r²SCAN+U predicts that PuHF4 (Cmcm) has a maximum local spin magnetic moment μ_spin within a sphere of 4.41 μ_B. DFT-r2SCAN predicts that In3CoMg2 (P6_3/mmc) has a maximum local spin magnetic moment μ_spin within a sphere of 1.28 μ_B and an altermagnetic stabilisation energy, min E_other − min E_AM of -8.2 meV per magnetic atom. DFT-r2SCAN gives Ru2LiO4 (Pnma) a maximum local spin magnetic moment μ_spin within a sphere of 0.43 μ_B and an altermagnetic stabilisation energy, min E_other − min E_AM of -11 meV per magnetic atom. DFT-r2SCAN predicts that Fe6NiP4 (P-6m2) has a maximum local spin magnetic moment μ_spin within a sphere of 2.36 μ_B. DFT-r2SCAN gives ZnCo2B (C2/m) a maximum local spin magnetic moment μ_spin within a sphere of 1.28 μ_B. DFT-r2SCAN predicts that Y2Fe2Ir3B4 (Fmmm) has a maximum local spin magnetic moment μ_spin within a sphere of 2.29 μ_B and an altermagnetic stabilisation energy, min E_other − min E_AM of -137 meV per magnetic atom. r²SCAN+U gives NaMnCm3Ti3O12 (P1) a maximum local spin magnetic moment μ_spin within a sphere of 6.38 μ_B. DFT-r2SCAN gives IrRhMn2 (I4/mmm) a maximum local spin magnetic moment μ_spin within a sphere of 3.53 μ_B. r²SCAN+U predicts that Cu9O20P4H2 (P-1) has a maximum local spin magnetic moment μ_spin within a sphere of 0.73 μ_B. DFT-r2SCAN gives cobalt(II) sulfide (CoS) (P6_3/m) a maximum local spin magnetic moment μ_spin within a sphere of 1.46 μ_B. DFT-r2SCAN gives V4NiS8 (P6_3/mmc) a maximum local spin magnetic moment μ_spin within a sphere of 1.23 μ_B and an altermagnetic stabilisation energy, min E_other − min E_AM of -13 meV per magnetic atom. DFT-r2SCAN predicts that MnAu2Zn5 (I4/mmm) has a maximum local spin magnetic moment μ_spin within a sphere of 3.57 μ_B. r²SCAN+rVV10 gives TcAgKCl6 (P-31c) a maximum local spin magnetic moment μ_spin within a sphere of 2.04 μ_B. r²SCAN+U predicts that MgFe2P2O8 (P1) has a maximum local spin magnetic moment μ_spin within a sphere of 3.46 μ_B. DFT-r2SCAN gives Ni9Ga2Sb (P4/mmm) a maximum local spin magnetic moment μ_spin within a sphere of 0.36 μ_B. DFT-r2SCAN gives Cu6OF11 (P1) a maximum local spin magnetic moment μ_spin within a sphere of 0.88 μ_B. r²SCAN+U+rVV10 gives NiAg2K3Cl9 (P-3m1) a maximum local spin magnetic moment μ_spin within a sphere of 1.56 μ_B. r²SCAN+U gives MgMn2Fe2P4O16 (Pm) a maximum local spin magnetic moment μ_spin within a sphere of 4.04 μ_B. r²SCAN+U gives yttrium nickelate (YNiO3) (P6_3cm) a maximum local spin magnetic moment μ_spin within a sphere of 1.13 μ_B, a splitting between spin-up and spin-down bands averaged over the top 1 eV of filled states of 0.008 eV, an avg. spin splitting (CBM to CBM + 1 eV) of 0.00 eV, a maximum spin polarisation of the current of 0.0 % and an altermagnetic stabilisation energy, min E_other − min E_AM of 0.1 meV per magnetic atom. Experiment gives YNiO3 (monoclinic perovskite, P21/c) an ordered moment of 0.7 μB (for Ni, Ni4+ site of charge-disproportionated structure). DFT-r2SCAN predicts that Co3La (Pmmn) has a maximum local spin magnetic moment μ_spin within a sphere of 1.85 μ_B and an altermagnetic stabilisation energy, min E_other − min E_AM of -258 meV per magnetic atom. DFT-r2SCAN gives SnV2Ta (P4/mmm) a maximum local spin magnetic moment μ_spin within a sphere of 1.67 μ_B. DFT-r2SCAN gives Ga2FeV3 (Cmmm) a maximum local spin magnetic moment μ_spin within a sphere of 2.76 μ_B. DFT-r2SCAN predicts that MnZn13 (C2/m) has a maximum local spin magnetic moment μ_spin within a sphere of 2.88 μ_B. r²SCAN+rVV10 predicts that NpAg2K2Se4 (C2/m) has a maximum local spin magnetic moment μ_spin within a sphere of 3.11 μ_B. DFT-r2SCAN predicts that SnCrAgS4 (Imma) has a maximum local spin magnetic moment μ_spin within a sphere of 2.76 μ_B and an altermagnetic stabilisation energy, min E_other − min E_AM of -29 meV per magnetic atom. DFT-r2SCAN gives MnEuPO (Pmc2_1) a maximum local spin magnetic moment μ_spin within a sphere of 6.37 μ_B and an altermagnetic stabilisation energy, min E_other − min E_AM of -20 meV per magnetic atom. DFT-r2SCAN predicts that Sc6RuIn3 (P21/m) has a maximum local spin magnetic moment μ_spin within a sphere of 0.45 μ_B. DFT-r2SCAN gives PuAgS2 (P2_1/m) a maximum local spin magnetic moment μ_spin within a sphere of 4.72 μ_B. r²SCAN+rVV10 gives Cu2MnSnTe3S (Cm) a maximum local spin magnetic moment μ_spin within a sphere of 4.12 μ_B. r²SCAN+U+rVV10 gives MnZrCl6 (R-3) a maximum local spin magnetic moment μ_spin within a sphere of 4.49 μ_B. DFT-r2SCAN predicts that Fe3YSi2 (P6/mmm) has a maximum local spin magnetic moment μ_spin within a sphere of 2.29 μ_B. DFT-r2SCAN predicts that Fe2CaGe2 (C2/m) has a maximum local spin magnetic moment μ_spin within a sphere of 2.68 μ_B.